Computed values

two GaSe-type In$_2$SeTe layers, Te-In-In-Se (from the bottom) on Se-In-In-Te (from the bottom), AbbA CbbC stacked, site order: bottom to top, uppercase = anion by optB86b-vdW (remark: not checked against measurements; sensitive to the choice of valence shells) -> energy relative to AbbA BaaB stacking 4.10 meV per unit cell, perpendicular distance between facing atomic planes of neighbouring layers 3.255 Å